Computed values

compound & case & theory & energy of substitution [eV] \\
\hline
layered lithium niobite & Ag_Nb center, 1 in 8 & MACE-MPA-0 (machine-learned potential) & 4.1 \\